Computed values

Crystal & Space group & Functional & Remark & Result \\
\hline
BiLi2KS4 & I-42m & PBEsol & - & direction-averaged hole mass m_h (harmonic mean) 1.842 m_0; modulus of rigidity (Hill average) 12.97 GPa; E_VRH 33.34 GPa; single-crystal elastic constant C11 52.20 GPa; single-crystal elastic constant C12 25.87 GPa \\
Mg4Cd2S5O & Cm & PBEsol & - & direction-averaged hole mass m_h (harmonic mean) 0.510 m_0; modulus of rigidity (Hill average) 18.46 GPa; E_VRH 50.35 GPa; largest normal-mode wavenumber at the simulation cell's Brillouin-zone center 481.9 cm-1; ΔH_mix relative to CdMg2O3 (P3m1) and CdMg2S3 (P3m1) 33.82 meV atom⁻¹; Poisson's ratio (Hill) 0.364 \\
PbCaF6 & R-3 & PBEsol & doubtful & direction-averaged hole mass m_h (harmonic mean) 8.496 m_0 \\
SnHfPb2O6 & R3 & r2SCAN & - & direction-averaged hole mass m_h (harmonic mean) 0.772 m_0 \\
NiZnO2 & Pmmm & r2SCAN & doubtful & direction-averaged hole mass m_h (harmonic mean) 1.050 m_0 \\
Na3AsS4 & Pmn21 & r2SCAN & doubtful & direction-averaged hole mass m_h (harmonic mean) 2.634 m_0 \\
RbLiCdS2 & I-4m2 & r2SCAN & - & direction-averaged hole mass m_h (harmonic mean) 0.891 m_0 \\
YRb2H5 & I4mm & r2SCAN & doubtful: it relaxed to a cell whose proportions differ from the given one's by over 8% & direction-averaged hole mass m_h (harmonic mean) 5.755 m_0 \\
MgKN3O6 & R3 & r2SCAN & doubtful & direction-averaged hole mass m_h (harmonic mean) 4.477 m_0 \\
In3CsBr4 & Cmmm & PBEsol & doubtful & direction-averaged hole mass m_h (harmonic mean) 0.303 m_0 \\
Ba4BiTeSBr & I-4m2 & rVV10 & - & direction-averaged hole mass m_h (harmonic mean) 0.330 m_0 \\
GaLiGeSeS3 & P1 & LDA & doubtful & direction-averaged hole mass m_h (harmonic mean) 0.634 m_0 \\